Computed values

crystal, symmetry, case, method, remark, result
B-O5Ta2, C2/c, N interstitial (N_i), DD-RSH-CAM, this charge state isn't settled, "distance from the N atom to its nearest neighbour, O (charge +5) 1.21 Å"
"aqueous conversion of [Cd(SO4)2(H2O)4]²⁻ (octahedral, singlet, ligand bound by 2 sulfuryl O) to [Cd(SO4)2(H2O)5]²⁻ (pentagonal bipyramidal, singlet, ligand bound by 2 sulfuryl O)", -, "balanced by liquid water; ligand, in any protonation state: sulfate", LC-ωPBE-D3(BJ)/SMD//B3LYP-D4 with no outer waters, not checked against measurements, standard Gibbs energy change at 25 °C 27.0 kJ/mol
ordered Hf0.5Zr0.5O2, Pc, "Ga–Y complex (Ga_Hf–Y_Zr), polar orthorhombic phase, Hf and Zr in alternate (001) planes, charge -1, spin 1/2, about C1 symmetry, nucleus: Y with 8 O at 2.13 to 3.05 Å, part of the defect, 2.42 Å from the atom with the most spin", r2SCAN on HSE06 geometries, this charge is never the stable one, net spin on the atom (in its Voronoi cell) -0.003 electrons
amorphous TeO2, -, "reaction Te-O + H2O → Te-OH + H-O of one molecule with one Te-O bond, at one 2.13 Å bond picked for a low transition state, with the attacked Te bonded to 4 O, and the leaving O to 2 Te at an angle of 112° to the bond", rev-vdW-DF2 on r2SCAN+rVV10 geometries, "barely checked against measurements; a learned potential made the glass; probably about 0.2 eV too low, to judge by coupled cluster on molecules; a higher saddle may lie on the way", transition-state energy (relative to the free gas and the empty glass) 0.03 eV
solid Cr(C8H12BN)(CO)3 (C8H12BN has SMILES C1=CB2CCCCN2C=C1), -, "molecular crystal, space group P21/c, 4 formula units per primitive cell", PBE0-D4//rev-vdW-DF2, the same calculation in rev-vdW-DF2 missed its lab check on differences between like compounds, static sublimation energy (no vibrations) 107.5 kJ/mol; sublimation enthalpy at 298 K 101.8 kJ/mol; D4 dispersion part of the static sublimation energy 100.7 kJ/mol
corundum (Al2O3), -, "Cl–Ge complex (Cl_O–Ge_Al), spin-1/2 center with charge +1 and roughly C1 symmetry", DD-PBE0 on HSE06 geometries, this charge is never the stable one, net spin on all the Al atoms 0.02 electrons; net spin on all the Cl atoms 0.07 electrons; net spin on all the Ge atoms 0.39 electrons; net spin on all the O atoms 0.53 electrons
O vacancy near the amorphous SiO2/β-Ga2O3(-201) interface, -, "6.1 Å from interface 2 on the β-Ga2O3 side, 4-fold Ga-coordinated site", DFT (r2SCAN), one site in one model; a metastable level in HSE06; the same calculation in HSE06 missed its lab check, transition level above valence band of β-Ga2O3 (+1/0) 1.75 eV
cubic AlRh, Pm-3m, "bound S–vacancy pair, with the vacancy on the Rh site,, sulfur with 8 Al and 5 Rh in its coordination shell", DFT (r2SCAN), -, shortest S-Al distance 2.40 Å; shortest S-Rh distance 2.53 Å; distance of S from the nearest ideal Rh site (a vacated one) 0.49 Å
GaP, F-43m, "recoiling P atom, bonded to 4 Ga, 144-atom cell at 0 K, kicked along [0.32 -0.48 1], 26° from pointing at a bonded neighbour, on a line that passes 1.0 Å from the Ga atom 2.1 Å ahead", r2SCAN molecular dynamics, -, farthest excursion of the struck atom (after a recoil of 29.7 eV) 5.09 Å; farthest excursion of the struck atom (after a recoil of 35.7 eV) 5.29 Å; farthest excursion of the struck atom (after a recoil of 42.8 eV) 8.01 Å
the reaction Mo(NH3)P(PF3)3* → Mo(NH3)(PF3)3* + P* on Mo/N-terminated β-Mo2N(001), -, -, harmonic transition-state theory on r2SCAN+rVV10//rev-vdW-DF2, "the same calculation in rev-vdW-DF2 missed its lab check on barriers; the barrier may be too low, as DFT didn't follow the whole path", "log10 of the forward rate constant in s⁻¹ (200 °C) 9.7; log10 of the forward rate constant in s⁻¹ (300 °C) 10.1; log10 of the forward rate constant in s⁻¹ (400 °C) 10.4; log10 of the backward rate constant in s⁻¹ (300 °C, per site at unit coverages) 4.7"
amorphous In-Ga-Zn oxide (In:Ga:Zn = 2:1:3), -, "O atom (neighbours Ga at 1.85 Å (which has 4 O), Zn at 2.06 Å (3 O), In at 2.12 Å (5 O), Zn at 2.16 Å (4 O); 2.47 Å from the defect) at an O vacancy (charge 0; the missing O was bonded to 1 Ga and 2 Zn; nearest metals Ga at 1.4 Å, Zn at 1.5 Å, Zn at 2.1 Å, Zn at 3.1 Å and In at 3.5 Å), 1 eV broadening, energy scale calibrated to ZnO's measured peak", r2SCAN with a full core hole, not checked against measurements; a learned potential made the glass, peak cross-section of the O K-edge absorption (1st of 3 peaks) 0.82 Mb; peak cross-section of the O K-edge absorption (2nd of 3 peaks) 0.92 Mb; peak cross-section of the O K-edge absorption (3rd of 3 peaks) 0.69 Mb
bare Cu(100), -, "surface Cu atom (bonded to H and 8 Cu, and to Si of the adsorbate; 0.1 Å above the adsorbate-free surface's top heavy atom) beside reacted SiH2Cl2 (split into ClH2Si (on Cu) and Cl (on Cu)), coverage 0.99 per nm²", PBEsol ΔSCF on r2SCAN+rVV10 geometries, "its lab check passed, but had no case like this; other products may be lower", "core-level Cu 2p3/2 binding energy (from the Fermi level, calibrated to one measured line) 933.02 eV; core-level Cu 2p3/2 binding-energy shift (relative to the substrate's own line) 0.21 eV"
reaction Al(N(CH3)2)(C2H5)2* → Al(N(CH3)2)(C2H5)* + C2H5* on Al-terminated D023-ZrAl3(110), -, -, rev-vdW-DF2, this method missed its lab check, activation barrier from the adsorbed reactant 0.19 eV; energy of the transition state relative to the gas-phase reactant -1.95 eV
a 4-atom Ni cluster on α-cristobalite SiO2(101) with 2.4 OSiMe3 and 2.4 OH per nm², -, "lowest form found, unreacted with the surface", rev-vdW-DF2, the same calculation in r2SCAN+rVV10 missed its lab check; may include a change of the surface itself; an atom lies within the surface; rests on an intact structure that is metastable against reacting with the surface, binding energy per atom against isolated adatoms (positive if bound) 0.86 eV; energy to detach one atom as an isolated adatom 1.39 eV; energy per atom relative to the bulk metal 2.24 eV; energy to split into adsorbed clusters of 2 and 2 atoms 2.79 eV
cubic W, Im-3m, "indium impurity atom on the (110) facet, surface: vicinal (5 4 -1), unreconstructed, step direction: [1-11], terrace width: 11.6 Å, line density: 1 In per 8.2 Å of step, site: step foot, top layer, substituting W", DFT (PBEsol), -, height above the unrelaxed step edge -1.45 Å; offset from the unrelaxed step edge towards the lower terrace 1.73 Å; shortest In-W distance 2.71 Å
a-ZnSnO3, -, "reaction Zn-O + NH3 → Zn-NH2 + H-O of one molecule with one Zn-O bond, at one 1.92 Å bond chosen for a low-energy saddle point, where the Zn under attack has 4 O neighbours and the leaving O has 2 Zn and 1 Sn, its other bonds lying at 123° and 125° to this one", rev-vdW-DF2 on r2SCAN+rVV10 geometries, not checked against measurements; a learned potential made the glass; other bonds change too; the search is unsure in glasses with a metal, energy of the molecule beside the bond before it reacts (relative to the free gas and the empty glass) 0.32 eV